Within r2SCAN+rVV10, monoclinic La1 P1 Se3 Th1 (Pc, #7) is found to have a ΔEf of -1.8 eV atom⁻¹. orthorhombic Co2 H3 Mn1 (Pmmm, #47) was studied in DFT-r2SCAN, where its ΔEf equals 0.0 eV atom⁻¹.